First-principles data

- a regular Zn-O bond near the interface of amorphous HfO2 on amorphous InGa3Zn2O8, 0.3 Å into the amorphous HfO2 from interface 1, total charge 0, reaction: Zn-O + H2 → Zn-H + H-O: r2SCAN+rVV10 (remark: one path at one site in one model; the bonds that change differ from those named; not checked against measurements) forward reaction barrier 0.06 eV
- reaction of [Ir(NH3)5(H2O)]³⁺ with NH3 in water to yield [Ir(NH3)6]³⁺ and H2O: LC-ωPBE-D3(BJ)/SMD//B3LYP-D4 with no outer waters (remark: the same calculation in ωB97M-V/SMD missed its lab check; the method's mean absolute error on like measurements is 8.8 log units) log K for binding at 25 °C 12.3
- copper at the Σ9 (221)[1-10] symmetric tilt grain boundary in fcc aluminum, solute coverage of one atom per 0.96 nm²: r²SCAN (remark: not checked against measurements) surface segregation energy from a substitutional site in bulk Al, solute at its most stable site on either fracture surface (negative if bound) -0.12 eV
- a-InGaZnO4 (low density, 5.53 g/cc), O atom (bonded to 2 In, 1 Ga and 1 Zn; to 1 Ga and 2 Zn without the defect; 2.58 Å from the defect) at interstitial H (charge -1; as H on metal; nearest metals Ga at 1.7 Å, Zn at 1.8 Å, Zn at 2.1 Å, Zn at 3.3 Å and Ga at 3.7 Å): r²SCAN (remark: not checked against measurements; a learned potential made the glass; usually not the lowest form at this charge; includes a lasting rearrangement of the glass; without the cell's charged background, about 0.2 eV higher per unit of positive charge; with the core hole its sign may differ) initial-state O 1s binding energy relative to the average for oxygen in the defect-free film 0.09 eV, initial-state chemical shift of the O 1s XPS binding energy from the same atom's defect-free value 0.00 eV
- OH-terminated amorphous Al2O3 (7.2 OH nm⁻²), WOCl4 adsorbed, 1.11 nm² supercell: ωB97M-V//r2SCAN+rVV10 (remark: not checked against measurements; includes a surface proton's move; one patch of a glass that a learned potential made; the slab has a lower form) energy of molecular adsorption, with negative values meaning bound -1.88 eV
- α-cristobalite SiO2(101) with 4.9 single silanols per nm², N atom (in C4H14N3Sn; bonded to 2 C and Sn; one of 2 alike) of the adsorbed product of the step O-Sn(NMe2)3* + NH3 → O-Sn(NH2)(NMe2)2* + HNMe2 (earlier: Sn(NMe2)4 binds at O-H and loses NMe2 as HNMe2), coverage 0.61 per nm²: r2SCAN on r2SCAN+rVV10 geometries (remark: the product may have lower forms) ground-state QTAIM charge of N -1.25 e, Q_Bader of N (final state, incl. core-hole charge) -1.17 e, Bader electrons gained by the adsorbate upon core-hole creation (overestimates the charge transfer) 0.11, spread of the N 1s initial-state shifts across like atoms (highest minus lowest) 0.32 eV
- gaseous SiCl3(NSi2H6), name: trichloro(disilylamino)silane: ωB97X-D3(BJ) zero-point energy 1.763 eV
- SiH3F(ads) → SiH2F(ads) + H(ads) on Si-terminated RhSi(011) (MnP type, axes b < a < c): optB88-vdW//rev-vdW-DF2 (remark: not checked against measurements) reaction energy for separately adsorbed reactants and products -0.86 eV
- interstitial O near the interface of SiO2 on Si3N4, 2.9 Å into the amorphous Si3N4 from interface 1, bonded to 2 Si at charge +1, bonded to 2 Si at charge -2: HSE06 (remark: one site in one model; a metastable level; includes a wider rearrangement of the stack; not converged with the cell's size; this method missed its lab check; includes rebonding) vertical trap level ET − EV(a-Si3N4) for charge -1 → -2 4.37 eV, reorganisation energy released in charge state -2 after vertical charge transition from -1 1.53 eV, vertical trap level ET − EV(a-Si3N4) for charge -2 → -1 0.68 eV, reorganisation energy released in charge state -1 after vertical charge transition from -2 2.16 eV, ΔQ between the relaxed geometries of charge states -1 and -2 14.6 amu^½ Å
- a-In-Ga-O (cation ratio In:Ga = 1:1), O atom (bonded to 2 In and 2 Ga; 3.35 Å from the defect) at interstitial H (charge +1; as a hydroxyl; nearest metals In at 2.7 Å, In at 2.7 Å, In at 2.7 Å, Ga at 3.0 Å and In at 3.3 Å): r²SCAN (remark: such values missed their lab check; a learned potential made the glass) nuclear quadrupole coupling constant C_Q of ¹⁷O -1.15 MHz, asymmetry ηQ of the quadrupole coupling tensor 0.34
- SiC (space group #186), 4H polytype, [2-1-10] uniaxial compression, all other stress components zero: r²SCAN lowest phonon frequency at 12% compressive strain (small-supercell wavevectors, translational modes excluded, negative if imaginary) 5.47 THz, lowest phonon frequency at 16% compressive strain (small-supercell wavevectors, translational modes excluded, negative if imaginary) 5.16 THz
- non-crystalline GaF3, reaction Ga* + 3 F* + Al(CH3)3(g) → Ga vacancy + GaF2(CH3)(g) + AlF(CH3)2(g) at a top Ga atom (originally bonded to 5 F), 1.39 nm² surface cell: RPBE//r2SCAN+rVV10 (remark: r2SCAN+rVV10 missed its lab check on which materials etch; one site of one small amorphous model) total reaction energy per atom removed 0.12 eV